Simulation summary

## amorphous InGaZnO4 (cooled at 270 K/ps), Zn atom (bonded to 5 O at 2.05 to 2.11 Å), defect-free, quenched sample 7
HSE06 on r2SCAN geometries results
remark: such values missed their lab check; a learned potential made the glass
⁶⁷Zn quadrupole coupling C_Q (eQV_zz/h): 14.6 MHz